* tetragonal SnO2 (P42/mnm) with 4.17% of the Sn atoms replaced by Ta (1.1×10²¹ cm⁻³), neutral dopants in a periodic supercell, undoped r2SCAN lattice parameters, without SOC: LAK on r2SCAN geometries (remark: not checked against measurements) number of conduction-band electrons per donor 1
* baddeleyite-type hafnium(IV) oxide, H-F pair (H_i–F_i), total magnetic moment 1 μB for q = -1 and 0 μB for q = -2, metastable configuration at q = -2: DFT-r2SCAN (remark: one charge is never the lowest (negative U); the pair isn't bound at some charges; one charge would lose its carrier to a band; such values missed their lab check) Franck–Condon shift dFC in charge state -1, from the geometry of charge state -2 0.51 eV, Huang-Rhys parameter for charge state -1, from the relaxed geometry of charge state -2 15, energy of the effective phonon mode at charge -1, 1D configuration coordinate for the -1/-2 transition 19 meV, energy of the effective phonon mode at charge -2, 1D configuration coordinate for the -1/-2 transition 19 meV